First-principles data

Compound, Symmetry, Functional, Result
CuPt3O6, No. 65, r²SCAN+U, EFG Vzz (Cu) -18.6 ×10²¹ V/m²; Cu quadrupolar asymmetry parameter ηQ 0.13; abs(CQ) for Cu 99.0 MHz; highest zero-field quadrupole resonance frequency of the Cu nuclei 49.6 MHz
Ag4OF, No. 10, r2SCAN meta-GGA, EFG Vzz (O) 8.96 ×10²¹ V/m²; O quadrupolar asymmetry parameter ηQ 0.45; abs(CQ) for O 5.55 MHz; highest zero-field quadrupole resonance frequency of the O nuclei 1.60 MHz; EFG Vzz (F) 5.99 ×10²¹ V/m²; F quadrupolar asymmetry parameter ηQ 0.18